First-principles data

Cs3ClF6 (space group Immm)
functional: r2SCAN+SOC
valence-band spin splitting Δv: 0.00 meV
k-linear spin-splitting coefficient of the valence band: 0.00 eV Å
conduction-band spin splitting Δc: 0.00 meV
conduction-band spin-splitting coefficient α: 0.00 eV Å

KGaGe2F8 (space group P-1)
functional: r2SCAN+SOC
valence-band spin splitting Δv: 0.00 meV
k-linear spin-splitting coefficient of the valence band: 0.00 eV Å
conduction-band spin splitting Δc: 0.00 meV
conduction-band spin-splitting coefficient α: 0.00 eV Å

As1 Be2 H2 Na1 (space group P2_1/m)
functional: r2SCAN+SOC
valence-band spin splitting Δv: 0.00 meV
k-linear spin-splitting coefficient of the valence band: 0.00 eV Å
conduction-band spin splitting Δc: 0.00 meV
conduction-band spin-splitting coefficient α: 0.00 eV Å

W(PO4)2 (space group P-3m1)
functional: r2SCAN+SOC
valence-band spin splitting Δv: 0.00 meV
k-linear spin-splitting coefficient of the valence band: 0.00 eV Å
conduction-band spin splitting Δc: 0.00 meV
conduction-band spin-splitting coefficient α: 0.00 eV Å

Cs1 F1 K2 Te1 (space group P4/mmm)
functional: r2SCAN+SOC
valence-band spin splitting Δv: 0.00 meV
k-linear spin-splitting coefficient of the valence band: 0.00 eV Å
conduction-band spin splitting Δc: 0.00 meV
conduction-band spin-splitting coefficient α: 0.00 eV Å

C5H2F4N2 (space group P21/c)
functional: r2SCAN+SOC
valence-band spin splitting Δv: 0.00 meV
k-linear spin-splitting coefficient of the valence band: 0.00 eV Å
conduction-band spin splitting Δc: 0.00 meV
conduction-band spin-splitting coefficient α: 0.00 eV Å

TlNbV2O8 (space group Pnma)
functional: r2SCAN+SOC
valence-band spin splitting Δv: 0.00 meV
k-linear spin-splitting coefficient of the valence band: 0.00 eV Å
conduction-band spin splitting Δc: 0.00 meV
conduction-band spin-splitting coefficient α: 0.00 eV Å

C2H3CuN4S (space group P2_1/c)
functional: r2SCAN+SOC
valence-band spin splitting Δv: 0.00 meV
k-linear spin-splitting coefficient of the valence band: 0.00 eV Å
conduction-band spin splitting Δc: 0.00 meV
conduction-band spin-splitting coefficient α: 0.00 eV Å

ordered Mg0.5Zn0.5Te (space group R3m)
functional: r2SCAN+SOC
valence-band spin splitting Δv: 0.00 meV
conduction-band spin splitting Δc: 0.00 meV
conduction-band spin-splitting coefficient α: 0.16 eV Å

Cs2RbMgBr5 (space group Immm)
functional: r2SCAN+SOC
valence-band spin splitting Δv: 0.00 meV
k-linear spin-splitting coefficient of the valence band: 0.00 eV Å
conduction-band spin splitting Δc: 0.00 meV
conduction-band spin-splitting coefficient α: 0.00 eV Å

Co2 In1 Nb2 Sb1 (space group I-42d)
functional: r2SCAN+SOC
valence-band spin splitting Δv: 0.00 meV
conduction-band spin splitting Δc: 0.00 meV
conduction-band spin-splitting coefficient α: 0.09 eV Å

Mg4P6N12S (space group I-43m)
functional: r2SCAN+SOC
valence-band spin splitting Δv: 0.00 meV
conduction-band spin splitting Δc: 0.00 meV